## monoclinic OsBi3O7 [P2_1]
r2SCAN meta-GGA results
volume: 14 Å³/atom

## hexagonal Sn2Pd3Ba [P6/mmm]
r2SCAN meta-GGA results
volume: 23 Å³/atom